{"formula": "Mn2GaAlGe2", "sg": "P4mm", "case": "-2.4% biaxial strain in the (110) plane, other dimensions held", "xc": "PBEsol", "DOS at EF [states/eV per atom]": 0.693, "spin polarization around the Fermi energy [%]": -72.12, "largest atomic spin magnetic moment [μB]": 1.616, "direction-averaged in-plane stress σip (positive for tension) [GPa]": -9.348}
{"formula": "Ta3Ir3Ge2Si", "sg": "P-6, hexagonal", "xc": "LDA (VWN)", "DOS at EF [states/eV per atom]": 0.897}